Crystal & Space group & Case & Theory & Result \\
\hline
pyrite-type SiAs2 & Pa-3 & neutral Si interstitial, 24-atom cell & DFT (PBE) & maximum atomic displacement in the host lattice 1.064 Å \\
BiF3 & Pnma & (100) surface, 9.8 Å film & DFT (PBE) & surface energy per unit area 0.46 J/m² \\